Simulation summary

According to HSE, orthorhombic GaNi2AgF8 (Cmmm) has a theoretical largest gap near E_F of 3.325 eV, a theoretical energy gap between occupied and unoccupied states of 3.325 eV and a highest spin magnetic moment among all atomic sites of 1.811 Bohr magnetons. According to HSE, hexagonal Al3PdRh2Zr3 (P-62m) has a cell volume per atom of 17.2 Å³/atom. According to r2SCAN+rVV10, Fe_Si in hafnon (HfSiO4) (1 in 8) (remark: doubtful: the run may have ended in a false, metastable or unconverged electronic or spin state) has a theoretical largest gap near E_F of 2.193 eV and a theoretical energy gap between occupied and unoccupied states of 0.000 eV. Experiment gives undoped HfSiO4 (amorphous) a band gap of 6.0 eV. At the HSE level, a neutral Li interstitial in Y6ScGaN8 (P2/m) (32-atom cell, from the pure elements) (remark: doubtful: it includes the strain energy of another functional's geometry) shows a formation energy of 0.60 eV. According to GGA-PBEsol, tetragonal FeRu4Hf3 (P4/mmm) has an a-axis length of 3.172 Å and a c-axis length of 12.42 Å. At the r2SCANh level, Be_Mg in orthorhombic CdMg2S2Se (Cmc21) (1 in 12) shows a theoretical largest gap near E_F of 3.502 eV and a theoretical energy gap between occupied and unoccupied states of 3.502 eV. According to LDA, the (110) surface of VCo2Ga (Fm-3m) (8.0 Å film) has a work function φ of 5.01 eV. According to PET-OMat-S (machine-learned potential), Ga8Al2AsPSb8 (Cm) has a longitudinal sound speed in the polycrystalline material of 4.197 km/s, a shear sound speed (polycrystalline) of 2.435 km/s and a Debye temperature from elastic constants of 263.3 K.